First-principles data

unsupported 3-cation-layer (111) slab cleaved from ferroelectric o-Hf$_{0.5}$Zr$_{0.5}$O$_{2}$ (Pca21), polar c axis, alternating Hf/Zr planes, 1 × (F⁻ added to the positive face, O → F on the negative face) per 45 Å² surface cell
functional: r2SCAN+rVV10
remark: not checked against measurements
surface stress σ$_{s}$ parallel to the 7.14 Å side of the cell (+ tensile, − compressive): 4.43 N/m
τ$_{⊥}$ (surface stress normal to the 7.14 Å cell edge, tension positive): 3.15 N/m
abs. shear surface stress (along the 7.14 Å cell axis): 0.19 N/m